First-principles data

Cs$_4$Ni$_2$Te$_5$S (Pm, monoclinic) by evGW0 from r2SCAN -> lowest direct quasiparticle bandgap at the evGW₀ level 1.22 eV